entrance-channel complex of the gas-phase Sc(OH)Br₂ + H₂O → Sc(OH)₂Br + HBr protolysis, singlet; ωB97X-D3(BJ); Sc–Br distance (bond broken in the reaction) 2.48 Å; Mayer bond order of the reaction's scissile Sc–Br bond 0.93; H–O distance (bond broken in the reaction) 0.97 Å; Mayer bond order of the reaction's scissile H–O bond 0.94; scandium–oxygen distance for the bond that the reaction forms 2.21 Å; Mayer bond order of the Sc–O bond formed in the reaction 0.36